Calculated properties

| Crystal | Case | Method | Remark | Result |
|---|---|---|---|---|
| a-InGaZnO (In:Ga:Zn = 2:1:3) | Zn atom (neighbours O at 1.94, 1.97, 2.10, 2.20 and 2.30 Å; nearest metal Zn at 2.48 Å), quenched sample no. 4, free of defects | r²SCAN | not checked against measurements; a learned potential made the glass | Zn 1s XPS binding energy shift (initial-state approximation) referenced to the mean of all Zn sites in the defect-free film -0.35 eV |
| amorphous InZnO_x (In/Zn = 1/5) | Zn atom (bonded to 4 O; 2.87 Å from the defect) at interstitial H (charge -1; as H on metal; nearest metals In at 1.8 Å, Zn at 1.8 Å, Zn at 2.8 Å, Zn at 2.9 Å and Zn at 3.0 Å) | r²SCAN | not checked against measurements; a learned potential made the glass; usually not the lowest form at this charge; without the cell's charged background, about 0.2 eV higher per unit of positive charge; with the core hole its sign may differ | Zn 1s XPS binding energy shift (initial-state approximation) referenced to the mean of all Zn sites in the defect-free film -0.23 eV; change in the atom's initial-state Zn 1s binding energy on introducing the defect 0.00 eV |
| amorphous GaZnO_x (Ga/Zn = 2/1) | Zn atom (bonded to 4 O; 2.44 Å from the defect) at interstitial H (charge -1; as a hydroxyl; nearest metals Ga at 2.4 Å, Zn at 2.4 Å, Zn at 2.5 Å, Ga at 3.0 Å and Ga at 3.4 Å) | r²SCAN | not checked against measurements; a learned potential made the glass; metals trap two of the electrons; includes a lasting rearrangement of the glass; without the cell's charged background, about 0.2 eV higher per unit of positive charge; with the core hole its sign may differ | Zn 1s XPS binding energy shift (initial-state approximation) referenced to the mean of all Zn sites in the defect-free film 0.53 eV; change in the atom's initial-state Zn 1s binding energy on introducing the defect 0.57 eV |
| amorphous GaZnO_x (Ga/Zn = 1/5) | Zn atom (bonded to 4 O; 3.13 Å from the defect) at interstitial H (charge +1; as a hydroxyl; nearest metals Zn at 2.4 Å, Zn at 2.6 Å, Zn at 3.1 Å, Ga at 3.1 Å and Zn at 3.1 Å) | r²SCAN | not checked against measurements; a learned potential made the glass; without the cell's charged background, about 0.2 eV higher per unit of positive charge; with the core hole its sign may differ | Zn 1s XPS binding energy shift (initial-state approximation) referenced to the mean of all Zn sites in the defect-free film 0.29 eV; change in the atom's initial-state Zn 1s binding energy on introducing the defect 0.24 eV |